First-principles data

## amorphous SiO<sub>2</sub> surface with 4.1 fluorine atoms per square nanometer, etch step (*O)SiF3 + *Si-F → *O-*Si + SiF4(g) (SiF4 leaving, with a neighbour's F; once the site has reacted with 2 HF), at the Si that starts bonded to F at 1.56, F at 1.57, F at 1.57 and O at 1.60 Å, whose 1.60 Å bond breaks, 1.45 nm² cell
r2SCAN+rVV10 results
remark: one patch of a glass that a learned potential made; one site of one small amorphous model; the surface is metastable, as it has a lower form
ZPVE correction to the barrier height: -0.02 eV
zero point correction to the reaction energy (separated products): -0.05 eV